Calculated properties

α-cristobalite SiO₂(101) slab with 4.9 single Si–OH groups per square nanometer of surface, reaction Sn-O-H* + ZnEt2 → Sn-O-ZnEt* + C2H6 (next cycle's ligand exchange; following O-H* + SnCl4 → O-SnCl3* + HCl and then O-SnCl3* + H2O → O-SnCl2(OH)* + HCl and then O-SnCl2(OH)* + H2O → O-SnCl(OH)2* + HCl and then O-SnCl(OH)2* + H2O → O-Sn(OH)3* + HCl; the grafted Sn is bonded to one O and one OH of the surface), cell area 1.63 nm²; r²SCAN+rVV10 (remark: the starting surface has a lower form); TS bond length of the new H-C bond 1.42 Å; TS bond length of the new Zn-O bond 2.63 Å; saddle-point distance R(O···H) of the bond broken in the reaction 1.26 Å; saddle-point distance R(Zn···C) of the bond broken in the reaction 2.10 Å; lower bound on the imaginary frequency of the transition state 1135 1/cm
InP (110) surface, otherwise clean, reaction AsH2C(CH3)3(g) + CH3* → AsHC(CH3)3* + CH4(g) (exchange with a surface group; the molecule's H atom bonds to the surface group's C atom, and the rest of the molecule stays on the surface) at a surface In atom, H* on an P next to the site, 1.47 nm² cell; r²SCAN+rVV10; transition-state interatomic distance of the H–C bond made in the reaction 1.48 Å; R(As-H) in the transition-state geometry, bond broken 1.80 Å; R(In-C) in the transition-state geometry, bond broken 2.36 Å; lower bound on the imaginary frequency of the transition state 1128 1/cm
platinum (111) with 1/4 ML of oxygen adsorbed in fcc hollows (2×2), reaction Pt(MeCp)Me3 → C9H15Pt* + H* (dissociative adsorption), 1.07 nm² supercell; r²SCAN+rVV10 (remark: its electronic state is in doubt); R(H-C) in the transition-state geometry, bond broken 1.60 Å; lower bound on the imaginary frequency of the transition state 898 1/cm